DFT results

orthorhombic Cr3 P3 Ta2 Ti1 (space group Amm2)
functional: rMS-RPBEl
mean atomic volume: 13.0 A^3/atom

NbW2Mo5 (space group I4/mmm)
functional: r2SCAN
unit-cell edge length a: 6.343 Å
lattice parameter c: 6.341 Å

cubic Co1 Fe12 Ge3 (space group Pm-3m), neutral Ge on the Fe site (site 1 of 3), cell size N_atoms = 32
functional: r2SCAN
electronic DOS in a window of about ±0.4 eV centered on the Fermi energy: 0.699 states/eV per atom
spin polarisation near the Fermi level: -45.26 %
total spin moment m_s of the cell: 57.45 μ_B
max. atomic spin moment m_s: 2.817 μ_B

Ba2Au3InGa4 (space group P-4m2), neutral Ba vacancy, 30-atom cell, from the pure elements
functional: r2SCAN
formation energy E_f: 3.50 eV

tetragonal B2 C1 Ce1 Rh2 (space group I4/mmm)
functional: PBEsol
remark: doubtful: the average over energy may be far from the value at the Fermi level itself, and can even change the other way
electronic DOS in a window of about ±0.2 eV centered on the Fermi energy: 0.995 states/eV per atom

cubic La4 Po3 Te1 (space group Pm-3m)
functional: HSE06
ΔE_f: -1.55 eV/atom

tetragonal Bi1 In1 Mg2 (space group P4/mmm), Sn on the Bi site, 1/8 substitution
functional: WC
electronic DOS in a window of about ±0.4 eV centered on the Fermi energy: 0.382 states/eV per atom

TiSn2S6 (space group P-31m), sheet, 2 layers
functional: HSE06+D3
energy of cleavage: 0.23 J/m2